Computed values

- Al$_3$GaPAs$_3$ (Amm2): PBEsol theoretical max. energy gap near E$_F$ 1.135 eV, theoretical HOMO-LUMO energy gap ΔE$_{HL}$ 1.135 eV
- intermetallic Ti$_3$Ru (P4/mmm), (110)-oriented surface, 4.3 Å film: HSE03 theoretical bandgap 0.0 eV
- Mo$_3$CoNi$_2$Si$_3$ (molybdenum cobalt nickel silicide) (Imm2), (100)-oriented surface, 5.5 Å film: HSE06 (remark: doubtful: it includes the strain energy of another functional's geometry) γ$_{surf}$ 2.1 J/m2
- SnPt3SSe7 (P3m1), neutral Pt vacancy (site 3 of 3), 48-atom cell, from the pure elements: rVV10 ΔE$_f$ 2.9 eV
- YRuIrB$_2$ (yttrium ruthenium iridium boride) (I$\bar{4}$m2), Ag atom occupying a Ru lattice site (Ag$_\text{Ru}$), 1 in 5: r2SCAN substitution energy E$_{sub}$ 2.4 eV
- Rb2LiAlF6 (P-3m1), (11-20) surface, 5.9 Å film: r2SCAN+SOC (remark: doubtful: it includes the strain energy of another functional's geometry) γ$_{surf}$ 0.3 J/m2
- SnHfS$_2$Te$_2$ (P3m1): HISS electronic density of states near the Fermi level (within about 0.4 eV) 0.162 states/eV per atom
- Na$_2$ThAs$_2$ (sodium thorium arsenide) (P$\bar{3}$m1): MACE-MPA-0 (machine-learned potential) (remark: without LO-TO splitting) maximum zone-center phonon frequency (no LO-TO splitting) 191 1/cm
- intermetallic Ta$_2$Nb$_2$Ru (I4/mmm), Hf atom occupying a Ta lattice site (Hf$_\text{Ta}$), 1 in 10: OFR2 (remark: doubtful: it includes the strain energy of another functional's geometry) substitution energy E$_{sub}$ -0.2 eV
- Al$_2$Ga$_4$N$_5$P (R3): HSE06 a 5.660 Å, c-axis length 15.93 Å
- InScY$_2$Na$_4$Se$_8$ (C2/m): LDA CBM effective mass 0.14 m_e
- intermetallic MgTi$_2$Rh$_3$ (P4/mmm), Pd atom occupying a Rh lattice site (Pd$_\text{Rh}$) (next to 4 Mg, 6 Rh and 4 Ti), 1 in 12: r2SCAN+SOC electronic density of states near the Fermi level (within about 0.4 eV) 0.793 states/eV per atom
- Zr$_4$Hf$_4$CN$_7$ (Cm), neutral Zr monovacancy (V$_\text{Zr}$) (site 2 of 4), 48-atom cell, from the pure elements: HSE06 (remark: doubtful: it includes the strain energy of another functional's geometry) ΔE$_f$ 2.7 eV
- intermetallic Co$_5$Cu$_2$ (R$\bar{3}$m), (11$\bar{2}$0)-oriented surface, 3.7 Å film: r2SCAN mean nearest-neighbour distance 2.325 Å, film thickness t from the outermost nuclear positions 2.446 Å, shortest interatomic distance 2.207 Å
- intermetallic RuSn$_2$ (I4/mcm): rMS-RPBEl electronic density of states near the Fermi level (within about 0.4 eV) 0.670 states/eV per atom
- intermetallic Ba$_2$Sr$_7$ (P$\bar{3}$m1), (0001)-oriented surface, 12.3 Å film: WC electron work function 0.9 eV
- Mg$_2$FeO$_4$ (magnesium iron oxide) (I4$_1$/amd), Mn atom occupying a Mg lattice site (Mn$_\text{Mg}$), 1 in 8: HSE06 electronic density of states near the Fermi level (within about 0.4 eV) 0.013 states/eV per atom, net spin magnetic moment per cell 21 μ_B, largest atomic spin magnetic moment 3.982 μ_B
- Co2FeSi (Fm-3m): r2SCAN (remark: doubtful) spin polarization near E$_F$ -11.03 %
- PdCo$_2$Ta$_4$Se$_{12}$ (palladium cobalt tantalum selenide) (C2/m): HSE06+D3(BJ) theoretical direct band gap 0.286 eV
- kesterite-type CZTS, Te atom occupying a Zn lattice site (Te$_\text{Zn}$), 1 in 4: LDA (remark: doubtful: it includes the strain energy of another functional's geometry) substitution energy E$_{sub}$ 3.6 eV
- TcTlCsFCl$_5$ (Imm2): HSE06 theoretical bandgap 0.0 eV
- MgCd$_2$Zn$_3$Se$_6$ (magnesium cadmium zinc selenide) (Cm): LDA theoretical max. energy gap near E$_F$ 0.852 eV, theoretical HOMO-LUMO energy gap ΔE$_{HL}$ 0.852 eV
- intermetallic TaCo$_4$Cu (F$\bar{4}$3m): LDA electronic density of states near the Fermi level (within about 0.4 eV) 1.395 states/eV per atom, spin polarization near E$_F$ -33.74 %, largest atomic spin magnetic moment 0.539 μ_B
- Nb$_3$Te$_4$ (niobium telluride) (P6$_3$/m), In atom occupying a Nb lattice site (In$_\text{Nb}$), 1 in 18: TM electronic density of states near the Fermi level (within about 0.4 eV) 0.445 states/eV per atom
- intermetallic NbAu$_2$ (P6/mmm), (11$\bar{2}$0)-oriented surface, 6.9 Å film: HISS electron work function 5.1 eV
- NaIO3 (Pnma), neutral Na vacancy, 40-atom cell, from the pure elements: MACE-MPA-0 (machine-learned potential) ΔE$_f$ 4.0 eV
- intermetallic Y$_3$Pd$_2$Al$_7$ (R$\bar{3}$m), Si atom occupying an Al lattice site (Si$_\text{Al}$) (6-fold site), 3.57% Si: PBEsol electronic density of states near the Fermi level (within about 0.4 eV) 0.485 states/eV per atom
- antifluorite Li2S (Fm-3m): PBEsol a 5.655 Å, calculated density 1.687 g/cc, mean nearest-neighbour distance 2.449 Å, average distance between S and its 8 nearest neighbours 2.449 Å; vs lab value: a = 5.71 Å (fluorite, X-ray diffraction), density 1.63 g/cm³ (fluorite, X-ray)
- NbMo$_2$ReTe$_8$ (niobium molybdenum rhenium telluride) (Pmm2), Bi atom occupying a Te lattice site (Bi$_\text{Te}$) (site 4 of 4), 1 in 32: r2SCAN+rVV10 substitution energy E$_{sub}$ 1.5 eV
- MgMnRhPt, (110) film, about 9 Å thick, with Zn for the outermost Mg: HISS electronic density of states near the Fermi level (within about 0.2 eV) 0.213 states/eV per atom, spin polarization near E$_F$ -36.91 %, largest atomic spin magnetic moment 4.482 μ_B
- MgCdZnSe$_3$ (magnesium cadmium zinc selenide) (P3m1), neutral Se monovacancy (V$_\text{Se}$) (next to 3 Cd and 1 Zn), 48-atom cell: HSE06 theoretical max. energy gap near E$_F$ 1.928 eV, theoretical HOMO-LUMO energy gap ΔE$_{HL}$ 1.928 eV
- InAg$_2$Se$_2$S (Cc): PBEsol E$_f$ -0.2 eV per atom